DFT results

manganese platinum oxide MnPt₃O₆ [Cmmm] by r²SCAN+U => mean on site force constant (Mn) 102 N/m, mean on site force constant (Pt) 577 N/m, mean on site force constant (O) 275 N/m
Ca₅Ge₂P₆ [Pbam] by DFT-r2SCAN => mean on site force constant (Ca) 78 N/m, mean on site force constant (Ge) 162 N/m, mean on site force constant (P) 113 N/m
MnSbSe4 [C2/m] by r²SCAN+rVV10 => mean on site force constant (Mn) 160 N/m, mean on site force constant (Sb) 139 N/m, mean on site force constant (Se) 94 N/m
Sr₃Bi₂Te₂S₄ [R3̄m] by r²SCAN+rVV10 => mean on site force constant (Sr) 84 N/m, mean on site force constant (Bi) 88 N/m, mean on site force constant (Te) 85 N/m, mean on site force constant (S) 72 N/m
strontium aluminum nitride Sr₃Al₂N₄ [Pnna] by DFT-r2SCAN => mean on site force constant (Sr) 113 N/m, mean on site force constant (Al) 333 N/m, mean on site force constant (N) 198 N/m
SrAl₂As₂O₇ [R32] by DFT-r2SCAN => mean on site force constant (Sr) 86 N/m, mean on site force constant (Al) 471 N/m, mean on site force constant (As) 423 N/m, mean on site force constant (O) 266 N/m
zinc aluminum sulfide ZnAl₄S₇ [Pmn2₁] by r²SCAN+rVV10 => mean on site force constant (Zn) 133 N/m, mean on site force constant (Al) 212 N/m, mean on site force constant (S) 164 N/m
calcium bismuth fluoride Ca₂BiF [P2₁/c] by r²SCAN+rVV10 => mean on site force constant (Ca) 83 N/m, mean on site force constant (Bi) 70 N/m, mean on site force constant (F) 92 N/m
Rb2ZrF6 [P-3m1] by DFT-r2SCAN => mean on site force constant (Rb) 33 N/m, mean on site force constant (Zr) 486 N/m, mean on site force constant (F) 105 N/m
YPt₂In intermetallic [P6₃/mmc] by DFT-r2SCAN => mean on site force constant (Y) 107 N/m, mean on site force constant (Pt) 104 N/m, mean on site force constant (In) 134 N/m
SrCrF5 [C2/c] by r²SCAN+U => mean on site force constant (Sr) 139 N/m, mean on site force constant (Cr) 449 N/m, mean on site force constant (F) 123 N/m
Co3CuN [Pm-3m] by DFT-r2SCAN => mean on site force constant (Co) 194 N/m, mean on site force constant (Cu) 89 N/m, mean on site force constant (N) 348 N/m